Computed values

| formula | symmetry | case | experiment | theory | remark | result |
|---|---|---|---|---|---|---|
| Ta2TiC3 | P-3m1, No. 164 | V_Ta^× defect (site 2 of 2), 48-atom cell | - | TM | - | density of states within about 0.4 eV of the Fermi level 0.267 states/eV per atom |
| GdScO3 | P21/m | - | - | GGA-PBEsol | - | shortest distance between two atoms 1.991 Å |
| CaAu2 | Imma, No. 74 | O_i^× defect, 24-atom cell, Ca-rich | - | HSE | doubtful: it includes the strain energy of another functional's geometry | formation energy -2.1 eV |
| Hg2Zn2STe3 | Cm, No. 8 | V_Zn^× defect (next to 4 Te), 32-atom cell | - | HSE | - | computed widest gap near the Fermi level 0.557 eV; computed gap between filled and empty levels 0.000 eV |
| Ta7Mo | P-1, No. 2 | Hf_Ta defect (next to 4 Mo and 4 Ta), 1 in 28 | - | PET-OMat-S (machine-learned potential) | - | substitution energy 0.3 eV |
| rhombohedral KO3I(11-20) slab | - | 12.3 Å film | - | r²SCAN | - | electron affinity 2.7 eV |
| CaCo2SiGe | I4mm, No. 107 | V_Ge^× defect, 25-atom cell | - | mBEEF | - | density of states within about 0.4 eV of the Fermi level 0.559 states/eV per atom |
| Sr4Mg3Ag(110) slab | P4/mmm, No. 123 | 14.3 Å film | - | DFT-LDA | - | work function 1.8 eV |
| Y4SnN2S | P-6m2 | Te substituting for S, 1 in 4 | - | DFT-LDA | doubtful: it includes the strain energy of another functional's geometry | substitution energy 2.8 eV |
| Cs2TeCl4Br2 | I4/mmm | (100) surface, 11.3 Å film | - | GGA-PBEsol | - | electron affinity 4.0 eV |
| HfV2B6 | P-31m | Al substituting for B, 1 in 18 | - | TM | doubtful: it includes the strain energy of another functional's geometry | substitution energy 4.2 eV |
| Hf2InB2(110) slab | Cmmm, No. 65 | 12.1 Å film | - | r²SCAN | - | density of states within about 0.2 eV of the Fermi level 0.342 states/eV per atom |
| HfMnO4 | P2/c, No. 13 | V_O^× defect (next to 1 Hf and 2 Mn), 24-atom cell | - | SCAN+rVV10 | not the ground state | net spin moment of the cell 14 μB; largest spin moment on one atom 3.547 μB |
| Y2ScGe2 | P4/mbm, No. 127 | - | - | r2SCAN+D3(BJ) | - | formation energy -1.0 eV per atom |
| D03 Cu3Al | - | vanadium atom occupying an aluminum lattice site, 1 in 8 | - | r²SCAN | - | lattice constant a 5.790 Å; mean distance from the doped site to its 8 nearest neighbours 2.543 Å; change in volume per atom 0.423 % |
| Rb2PdBr3I | Amm2, No. 38 | - | - | HSE | - | volume 41 Å³ per atom |
| FeB | Cmcm, No. 63 | Mn_Fe defect, 1 in 12 | - | r²SCAN | - | density of states within about 0.4 eV of the Fermi level 0.453 states/eV per atom; spin polarisation near the Fermi level -44.53 %; net spin moment of the cell 23.7 μB; largest spin moment on one atom 2.331 μB |
| MgCd4S2Se3 | Cm, No. 8 | - | - | r²SCAN | - | lattice constant a 7.330 Å; lattice constant b 4.232 Å; lattice constant c 17.51 Å |
| AlN(110) slab | P42/mnm, No. 136 | 13.1 Å film | AlN (phase not stated): electron affinity 1.9 eV (clean surface, approximate) | HLE17 | - | electron affinity 3.7 eV |
| ZrGa2(010) slab | Cmmm, No. 65 | 19.2 Å film | - | AM05 | doubtful: it includes the strain energy of another functional's geometry | surface energy 1.4 J/m² |
| Sr2ZrAlO6 | I4/mmm | N substituting for O, 1 in 18 | - | HSE | - | substitution energy 4.8 eV |
| V4MoRh5 | P4/mmm, No. 123 | Nb_V defect (site 2 of 2), 25% Nb | - | r²SCAN | - | lattice constant a 2.746 Å; lattice constant c 18.63 Å; mean distance from the doped site to its 12 nearest neighbours 2.796 Å; change in volume per atom 3.207 % |
| Ir2CoZn | R3m | (11-20) surface, 6.7 Å film | - | GGA-PBEsol | - | work function 4.6 eV |
| Mg5Pd | P4/mmm, No. 123 | V_Mg^× defect (site 2 of 3), 24-atom cell | - | r2SCAN+SOC | - | density of states within about 0.4 eV of the Fermi level 0.351 states/eV per atom |